DFT results

According to r²SCAN+rVV10, C12H20F2GeN2O2 (No. 15) has a first-neighbor distance r(H–C) of 1.09 Å, a first-neighbor distance r(C–O) of 1.26 Å, a first-neighbor distance r(N–C) of 1.33 Å and a first-neighbor distance r(Ge–F) of 1.81 Å.
At the DFT-r2SCAN level, Sc2Mn2Si2C (No. 139) shows a first-neighbor distance r(Mn–C) of 1.96 Å, a first-neighbor distance r(Sc–C) of 2.28 Å and a first-neighbor distance r(Mn–Si) of 2.61 Å.